Simulation summary

dimerized Si(100) (2×1) carrying 0.8 F atoms/nm² on former OH sites of an adlayer of one OH and one H per dimer, with all OH lined up on one side of the row, recoil ejection of F from the surface, F bonded to 1 surface Si atom and 0.59 Å lower than the highest atom, initial velocity along the outward normal, 1.18 nm² supercell, T = 0 K by r2SCAN meta-GGA (remark: Bader's method divides the host's own bonds unreliably) → avg. Bader charge (bonded Si neighbors, pre-kick) 0.81 e